First-principles data

Calculations on Sn4SF6 (R3, rhombohedral) with DFT (r2SCAN) yield a r2SCAN high-frequency relative permittivity of 4.73.
With hybrid DFT (HSE06), we obtain for Mg3In2Sn3As8 (P-42m, tetragonal) a theoretical smallest direct band-gap energy Eg,dir of 0.87 eV and a theoretical fundamental gap including spin–orbit effects of 0.77 eV.
With r2SCAN+U, we obtain for CoMnO2 (Pna21, orthorhombic) a bulk modulus of 130 GPa.
With DFT (r2SCAN), we obtain for the (0001) surface of CoPd2Pt2 (R-3m) an E_surf of 1.3 J/m2.
Calculations on TiSiO4 (Cmcm) with DFT (r2SCAN) yield an average volume per atom of 11 Å^3/atom.
With DFT (r2SCAN), we obtain for Mn2FeRu5 (Amm2) a density of 10.47 g/cm3, an energy relative to competing phases of 39 meV atom⁻¹, an E_coh per atom of 5.34 eV per atom and a total density of states (TDOS) at EF of 0.67 per eV per atom.
With DFT (r2SCAN), we obtain for HfTi2SbN2 (P63/mmc) a bulk modulus of 191 GPa.
With DFT (r2SCAN), we obtain for Ti48SnSi15 (P-6m2) a formation energy from the elements of -0.5 eV per atom.
With DFT (r2SCAN), we obtain for a SrLa2Co2ThO8(001) slab (P4/mmm, tetragonal) (remark: may be polar) an E_surf of 1.9 J/m2.
With DFT (r2SCAN), we obtain for Gd2O2(CO3) (gadolinium oxycarbonate) (Cmcm, orthorhombic) a density of 6.67 g/cm3, an energy relative to competing phases of -38 meV atom⁻¹ and an E_coh per atom of 6.72 eV per atom.
With DFT (r2SCAN), we obtain for CsCe12O24 (P2/m, monoclinic) an average volume per atom of 15 Å^3/atom.
Calculations on ZnVO3F (C2/m, monoclinic) with r2SCAN+rVV10 yield a shear modulus G of 35 GPa and a tensile modulus of 89 GPa.